LaSbS2F2 (#31) | DFT-PBEsol | cell volume per atom: 18.6 A^3/atom